MnBiTeO6 (P2_1/c, No. 14) by r2SCAN+U => log moment slope with log volume 0.13, hydrostatic bulk modulus 106 GPa
Nb4Mn2In5 (P2/m) by r2SCAN meta-GGA => log moment slope with log volume 4.50, hydrostatic bulk modulus 107 GPa